[r2SCAN+D3(BJ)] Hf5Bi4 in I4/m, #87: density of states within about 0.2 eV of the Fermi level = 0.946 states/eV per atom
[rev-vdW-DF2] LaRhGe in I41md, #109, (110) facet, 6.1 Å thick: density of states within about 0.2 eV of the Fermi level = 0.847 states/eV per atom
[HISS] Ti4Ir2Co in R-3m, #166, (0001) facet, 13.8 Å thick: density of states within about 0.2 eV of the Fermi level = 0.354 states/eV per atom, spin polarisation near the Fermi level = 52.96 %, largest spin moment on one atom = 1.858 μB
[DFT (PBEsol)] BaAu3Ge in I4mm, (100) surface, 4.7 Å film: density of states within about 0.2 eV of the Fermi level = 0.609 states/eV per atom